Calculated properties

Task: estimate the PBEsol result for cubic Fr2LuAgBr6 (Fm-3m, No. 225) (+1.5% axial strain along [110] at fixed cross-section).
Answer: frequency of the lowest Γ-point optical mode (negative values denote imaginary frequencies) 17.01 cm⁻¹, mean high-frequency relative permittivity 3.882 and n_avg (long-wavelength limit, mean over directions) 1.970